Calculated properties

Formula  Symmetry  Case  Theory  Remark  Result
monoclinic InGaZnO₄  P2/m  oxygen divacancy, cation-ordered structure, O site coordinated by 1 Ga + 3 In (mean distance 2.15 Å) and O site coordinated by 1 Ga + 3 In (mean distance 2.15 Å), total magnetic moment 1 μB for q = +3 and 0 μB for q = +2  DD-r2SCAN  one charge is never the lowest (negative U); such values missed their lab check  vertical optical emission energy, conduction band to defect, charge +3 before capture 1.04 eV; optical ionization energy (vertical) for electron detrapping from charge +2 3.12 eV; vertical emission energy for radiative hole capture at charge state +2 0.96 eV; vertical photoionization energy for hole emission from charge state +3 3.04 eV
wurtzite GaN  P63mc  Nb on Ga's site, net spin 1 μB at charge +1 and 2 μB at charge 0  DD-r2SCAN  such values missed their lab check  PL FWHM (0 K, hole capture, initial charge 0) 0.47 eV
tetragonal HfAu  P4/nmm  r2SCAN lattice parameters and atomic positions  LAK  -  resistivity–mean free path product for transport along a, constant-λ approximation 12.3 ×10⁻¹⁶ Ω m²; resistivity–mean free path product for transport along c, constant-λ approximation 23.7 ×10⁻¹⁶ Ω m²; product of bulk resistivity and electron mean free path ρ0λ (constant λ, conductivity averaged over directions) 14.7 ×10⁻¹⁶ Ω m²
gaseous MoO2(OEt)  -  name: ethoxodioxomolybdenum  ωB97M-V//ωB97X-D3(BJ)  not checked against measurements  vertical IE 8.93 eV; IP_ad 8.60 eV; vertical electron affinity EA_v 1.67 eV; adiabatic EA 1.91 eV; VDE of the anion 2.02 eV
clean Si(100)-p(2×2) with buckled dimers  -  O atom (bonded to C) of intact adsorbed CO, areal coverage of 0.85 per square nanometer  PBEsol ΔSCF on r2SCAN+rVV10 geometries  less sure, as electrons probably drifted into a level that the hole pulls down  O 1s BE (vs. E_vac of the adsorbate-free surface, one-point calibration to experiment) 538.37 eV
a-HfO₂/a-InGa₃Zn₂O₈ interface with a nearby oxygen vacancy  -  mixed Ga/In/Zn coordination (2/1/1), 1.7 Å inside a-InGa₃Zn₂O₈ from interface 2, EF at the top of the a-InGa₃Zn₂O₈ valence band, μ set by molecular O₂  DFT-r2SCAN  one site in one model; not converged with the cell's size; not checked against measurements  defect formation energy E_f for q = +1 2.53 eV
gaseous ZrH2  -  name: zirconium dihydride  ωB97M-V without VV10//ωB97X-D3(BJ)  -  molecular dipole moment 2.74 D
the gas-phase reaction InMe3 + H2S → InMe2(SH) + CH4  -  -  ωB97M(2)//PBE0-D3(BJ)  not checked against measurements  enthalpy change of the reaction at 298 K -126.6 kJ/mol
Ge dangling bond back-bonded to two Ge and one O near the GeO₂/Ge(001) interface  -  0.9 Å into the Ge from interface 1, total charge 0, reaction: Ge• + H2O → Ge-OH + H  DFT-r2SCAN  one path at one site in one model; the released atom ends up bonded, not free; an end point may not be fully relaxed; more than one step, with one saddle converged; the path dips below its start; not checked against measurements  ETS − EIS 1.58 eV
reaction Rh(EtCp)(cod)(g) + 81/4 O2(g) → Rh(s) + 15 CO2(g) + 21/2 H2O(g)  -  cod: 1,5-cyclooctadiene  ωB97M(2) with measured sublimation enthalpies  the same calculation in ωB97M-V missed its lab check  enthalpy change of the reaction at 298 K -87.08 eV
amorphous Al2O3 with 7.2 OH per nm²  -  reaction O-[C6H15Si]* + MoO2Cl2 → O-MoOCl2(O[C6H15Si])* at a full inhibitor layer of butyl(dimethylamino)dimethylsilane (bound by SiMe2(nBu)(NMe2) + H* → SiC6H15* + C2H7N; 2.7 per nm²), less one molecule per cell,, 1.11 nm² cell  r2SCAN+rVV10  an unconfirmed saddle; one patch of a glass that a learned potential made; the reference layer relaxed to a lower form; the slab has a lower form  min of the two reacting Si-O distances at the TS 1.91 angstrom; longer reacting Si–O bond distance at the saddle point 2.13 angstrom; reacting Mo-O distance at the transition state 2.04 angstrom
clean Ge(100)-p(2×2) with buckled dimers  -  N atom (in C2H6N; bonded to 2 C, and to Ge of the surface) of the adsorbed product of the step SiMe3(NMe2) → SiMe3* + NMe2*, areal coverage of 0.78 per square nanometer  r2SCAN ΔSCF on r2SCAN+rVV10 geometries  its lab check passed, but had no case like this; the product may have lower forms  N 1s BE (vs. E_vac of the adsorbate-free surface, one-point calibration to experiment) 402.49 eV